the C40 VSi2(0001) / 7 O atoms per nm² / C40 VSi2(0001) junction, listed from the bottom up, close-packed rows parallel / LDA + Landauer transport (remark: the same calculation in r2SCAN missed its lab check on sharp joins of pure metals; an idealized interface; its magnetic state is unsure; a lower structure may exist) / RA product 3.01 fΩ m² / 1 − T̄ (T̄ = mean electron transmission probability) 57.0 % / Landauer conductance per unit cross-sectional area 0.1892 ×10¹⁵ S/m²
the (21-33) twin boundary in AlB2-type TiB2 / r2SCAN + Landauer transport (remark: this method missed its lab check on pure metals' clean boundaries) / RA product 4.50 fΩ m² / 1 − T̄ (T̄ = mean electron transmission probability) 59.6 % / Landauer conductance per unit cross-sectional area 0.1324 ×10¹⁵ S/m²
the N-terminated rock-salt TaN(111) / CsCl-type NiAl(110) junction, listed from the bottom up, matched at 11:8 surface cells, strained by up to 1.8%, each crystal's close-packed rows turned from the last one's by 8° / LAK + Landauer transport (remark: the same calculation in r2SCAN missed its lab check on sharp joins of pure metals; an idealized interface; a form of nearly equal energy has another resistance; a layer is distorted or partly rebuilt) / RA product 7.82 fΩ m² / Landauer conductance per unit cross-sectional area 0.1161 ×10¹⁵ S/m²
(33-65) twinning boundary in the WC-type phase of TaN / PBEsol + Landauer transport (remark: the same calculation in r2SCAN missed its lab check on pure metals' clean boundaries; a lower structure may exist; sensitive to the cell, as the crystal has few channels; its magnetic state is unsure) / RA product 46.3 fΩ m² / 1 − T̄ (T̄ = mean electron transmission probability) 65.3 % / Landauer conductance per unit cross-sectional area 0.01411 ×10¹⁵ S/m²
Σ75 (7-51)[11-2] symmetric tilt grain boundary in rock-salt HfN / PBEsol + Landauer transport (remark: the same calculation in r2SCAN missed its lab check on pure metals' clean boundaries) / RA product 1.21 fΩ m² / 1 − T̄ (T̄ = mean electron transmission probability) 58.3 % / Landauer conductance per unit cross-sectional area 0.4826 ×10¹⁵ S/m²
asymmetrical (-6 6 7)/(-7 7 5) tilt grain boundary formed by a 12.7° relative rotation around [110] in the CsCl-type phase of NiAl / PBEsol + Landauer transport (remark: the same calculation in r2SCAN missed its lab check on pure metals' clean boundaries; a form of nearly equal energy has another resistance) / RA product 0.362 fΩ m² / 1 − T̄ (T̄ = mean electron transmission probability) 28.1 % / Landauer conductance per unit cross-sectional area 0.7759 ×10¹⁵ S/m²
hcp Ti (10-16)[1-210] symmetric tilt boundary / r2SCAN + Landauer transport (remark: this method missed its lab check) / RA product 2.23 fΩ m² / 1 − T̄ (T̄ = mean electron transmission probability) 60.2 % / Landauer conductance per unit cross-sectional area 0.2706 ×10¹⁵ S/m²
the Mo-terminated A15 Mo3Si(001) / 7 F atoms per nm² / Mo2Si-terminated A15 Mo3Si(001) junction, listed from the bottom up, close-packed rows parallel / r2SCAN + Landauer transport (remark: this method missed its lab check on sharp joins of pure metals; an idealized interface; may not be converged; a lower structure may exist) / RA product 2.01 fΩ m² / 1 − T̄ (T̄ = mean electron transmission probability) 61.8 % / Landauer conductance per unit cross-sectional area 0.3079 ×10¹⁵ S/m²